Computed values

AlCrO3 [R-3]; hybrid DFT (HSE06); theoretical min. direct gap 5.36 eV
LiTaO3 [Cmcm]; hybrid DFT (HSE06); theoretical min. direct gap 4.18 eV; theoretical fundamental gap including spin–orbit effects 4.12 eV; theoretical E_g^dir (with SOC) 4.16 eV; vs lab value: LiTaO3 (R3c): smallest direct gap 4.9 eV (298 K), band gap 4.8 eV